Computed values

formula, functional, remark, reaction barrier referenced to the separately adsorbed reactants [eV]
reaction CH3C(O)C(CH)CH2* + O* → CH2C(CH)C(CH2)O* + OH* on the Ru(10-11) surface, RPBE//rev-vdW-DF2, "the barrier may be too low, as DFT didn't follow the whole path", 1.25
reaction Mo(CH2CHCH2)* + O* → Mo* + CH2CH(CH2)O* on Mo(111), optB88-vdW//rev-vdW-DF2, "the same calculation in rev-vdW-DF2 missed its lab check; the saddle has no imaginary mode on a rigid slab; the saddle is only one stage's, and another may be higher; DFT didn't follow the whole path", 2.07